α-cristobalite SiO2(101) with 4.9 single silanols per nm², band of the torsion of OH bonded to Si (mixed with the bend of OH bonded to Hf; one mode per cell) at the reacting site after the step O-Hf(C5H5)(OH)2* + H2O → O-Hf(OH)3* + CpH (earlier: HfCp(NMe2)3 binds at O-H and loses NMe2 as HNMe2, then H2O replaces the grafted group's NMe2 with OH, releasing HNMe2 (twice)), 1.6 nm² cell; PBEsol (remark: not checked against measurements; the product may have lower forms; rough, from few k-points); infrared band strength per cell, summed over the two in-plane axes 100 km/mol